[r2SCAN] Ti2Ir2PtZn(311) slab (space group Cmmm, No. 65): work function = 4.58 eV